Computed values

Au2AgZn4 [R-3m], (10-11) surface, 11.1 Å film | r2SCAN | N(E) within ~0.2 eV of E_F 0.292 states/eV per atom
1T-TiTe2 [P-3m1], Ir substituting for Ti, 1 in 9 | rVV10 | N(E) within ~0.4 eV of E_F 0.501 states/eV per atom
La2 Mg5 Y1 [No. 139] | MS-PBEl | N(E) within ~0.2 eV of E_F 0.885 states/eV per atom
Hf1 Mg4 O12 Ti2 Zr1 [No. 146] | r2SCAN | m_h* (harmonic average over directions) 3.332 mₑ | energy of mixing ΔE_mix (reference states: Mg2ZrTiO6 and Mg2HfTiO6, both in space group R3) 0.614 meV atom⁻¹
Pd1 Sb5 Ti10 [No. 5], Ti_Sb^0 defect (next to 10 Ti), 32-atom supercell | HSE06 | N(E) within ~0.4 eV of E_F 0.596 states/eV per atom
Ni3 Ta2 [No. 129], (110) slab, 4.4-Å-thick slab | PBEsol | N(E) within ~0.2 eV of E_F 0.708 states/eV per atom
Ag1 Cs3 F4 [No. 71], (100) slab, 6.0-Å-thick slab | HSE06 | computed electronic band gap 2.64 eV
Al1 C2 Cr4 In1 [No. 187], (11-20) slab, 7.2-Å-thick slab | PBEsol | net magnetic moment μ 0.46 μB per atom